When Hf3Ge3N8 (R-3m) (biaxially strained by +3% in the (11-20) plane) is calculated with OFR2, the V/N is 12.1 A^3/atom. We ran PBEsol on Y3ZnAl3Si2 (P-62m) and found that its V/N is 19.1 A^3/atom. When Cd3Sn3Bi2AsSb3 (Cm) is calculated with PBEsol, the V/N is 34.1 A^3/atom. When ScNiGe (P63mc) is calculated with PET-OMat-S (machine-learned potential), the bulk modulus B is 112 GPa. We ran r2SCAN on ordered Hf0.5Ti2.5MoGa2 (C2/m) and found that its lattice constant a is 8.667 Å, its b is 6.827 Å, its c-axis lattice parameter is 6.865 Å, its calculated density is 7.652 g/cc, its average nearest-neighbour interatomic distance is 2.716 Å and its conventional-cell β is 108.3 degrees. When Sr2AuAl (R3m) is calculated with HSE06 (remark: doubtful: it includes the strain energy of another functional's geometry), the formation energy is -0.46 eV atom⁻¹. We ran HSE06 on ordered MnSb0.2As0.8 (Immm) and found that its computed energy band gap is 0.00 eV. We ran OFR2 on AgCr4NiS8 (F-43m) (on the lattice of AgCr4NiSe8) and found that its largest local spin magnetic moment μ_spin is 2.959 μB. We ran r2SCAN on ordered InSb0.25P0.75 (Cm) and found that its lowest optical-branch frequency at the BZ center (negative for an imaginary mode) is 37.22 1/cm. We ran r2SCAN on Sr2Cu (Pnnm) and found that its formation energy is 0.04 eV atom⁻¹. When BaPdBiO6 (P312) is calculated with TM, the V/N is 16.3 A^3/atom. We ran HSE06 on PtNi2Si4 (R-3m) and found that its bulk modulus B is 184 GPa. We ran PET-OMAD-S (machine-learned potential) on AgBSe2 (Cc) (P = 4 GPa) and found that its V/N is 18.6 A^3/atom. We ran BEEF-vdW on Pt4Pd6LiNi (I4/mmm) and found that its magnetic moment is 0.27 μB per atom. We ran PBEsol on Pt5Zn (C2/m) and found that its density of states within about 0.2 eV of the Fermi energy is 0.953 states/eV per atom, its Hill-averaged shear modulus GH is 81.00 GPa, its Hill Young's modulus EH is 220.0 GPa, its νH is 0.358, its longitudinal sound speed in the polycrystalline material is 4.328 km s⁻¹ and its polycrystalline transverse sound velocity is 2.035 km s⁻¹. We ran r2SCAN on La4Pt2Zn3Ag3 (Fmm2) and found that its V/N is 23.5 A^3/atom. We ran r2SCAN on VRu2Cd (Fm-3m) (at 10 GPa) and found that its lattice constant a is 6.085 Å, its calculated density is 10.77 g/cc, its average nearest-neighbour interatomic distance is 2.635 Å and its average of the 8 shortest interatomic distances from the Cd site is 2.635 Å. When SiS2 (P6322) is calculated with HSE06, the computed minimum vertical band gap is 2.758 eV. When Zr3TiTa4Si4 (Amm2) is calculated with PBEsol (remark: doubtful: it relaxed to a cell whose proportions differ from the given one's by over 8%), the formation energy is -0.70 eV atom⁻¹. When MgGa2GeN4 (I-42m) is calculated with PET-OMat-S (machine-learned potential), the bulk modulus B is 155 GPa. When RbLiHgSe2 (I-4m2) is calculated with PBEsol, the Debye temperature from elastic constants is 167.8 K. We ran LDA on ordered Ga2P0.5Sb0.5Bi (R3m) and found that its computed energy band gap is 0.00 eV. When ScSb3Se4S2 (Pm) is calculated with MACE-MPA-0+D3(BJ) (machine-learned potential), the Hill-averaged shear modulus GH is 15.00 GPa, the Hill Young's modulus EH is 38.40 GPa, the largest normal-mode wavenumber at the simulation cell's Brillouin-zone center is 261.1 1/cm and the νH is 0.280. When ordered YSc0.5Ga0.5N2 (Pmmm) (same cell size and shape as Y2ScInN4) is calculated with HSE06, the lowest optical-branch frequency at the BZ center (negative for an imaginary mode) is -236.8 1/cm. When CsSnGaF6 (P1) is calculated with HSE06, the Hill-averaged shear modulus GH is 9.38 GPa, the Hill Young's modulus EH is 23.79 GPa, the νH is 0.269, the longitudinal sound speed in the polycrystalline material is 2.666 km s⁻¹, the polycrystalline transverse sound velocity is 1.499 km s⁻¹ and the Debye temperature from elastic constants is 185.3 K. We ran PBEsol on LiAg2Al3Te6 (P31m) and found that its bulk modulus B is 50 GPa. When wurtzite Si0.5Ge0.5 (P63mc) is calculated with PBEsol, the computed energy band gap is 0.35 eV. In experiments on Si0.5Ge0.5 (alloy, amorphous), the optical gap is 1.45 eV (film, hydrogenated a-Si,Ge:H, about 50 at.% Ge, glow discharge, Tauc plot). We ran PBEsol on TiTa7 (P4/mmm) and found that its density of states within about 0.2 eV of the Fermi energy is 1.525 states/eV per atom. When PdCoO2 delafossite (P = 10 GPa) is calculated with r2SCAN, the volume change is -4.015 %. When Y3PdAg2 (P4/mmm) is calculated with PBEsol, the V/N is 22.2 A^3/atom. When Na2Pd3O4 (Immm) (-2% uniaxial strain along [001]) is calculated with optPBE-vdW, the computed energy band gap is 0.31 eV. We ran WC on ordered Zn0.5Hg0.5Te (P3m1) (biaxially strained by -3% in the (11-20) plane) and found that its computed energy band gap is 0.20 eV.